{"compound": "CuZnP4O12", "space_group": "C2/c", "method": "r2SCAN+U", "formation energy [eV/atom]": -2.2}
{"compound": "Ca3Si2As4", "space_group": "P21/c", "method": "diffusion Monte Carlo on cohesion (with LDA's fixed nodes, against r2SCAN)", "cohesive energy correction ΔE_coh from diffusion quantum Monte Carlo [eV/atom]": -0.11}
{"compound": "InSn2Sb", "space_group": "I-42d", "method": "r2SCAN+rVV10", "ρ_calc [g/cm3]": 5.59, "decomposition energy ΔEd (compound minus competing phases) [meV/atom]": 114, "E_coh [eV/atom]": 3.08, "density of states at the Fermi level [per eV per atom]": 0.01}
{"compound": "Sc4PdZn3 (104) surface", "space_group": "P4/mmm", "method": "r2SCAN", "surface formation energy [J/m²]": 1.4}
{"compound": "MgZnS2 (113) surface", "space_group": "P-4m2", "method": "r2SCAN+rVV10", "surface formation energy [J/m²]": 0.9}
{"compound": "MgGa2Se4", "space_group": "I-4", "method": "r2SCAN", "incompressibility [GPa]": 38}
{"compound": "W5Mn4Ru (001) surface", "space_group": "P4/mmm", "method": "r2SCAN", "surface formation energy [J/m²]": 3.0}
{"compound": "K2P", "space_group": "R-3m", "method": "r2SCAN", "incompressibility [GPa]": 21}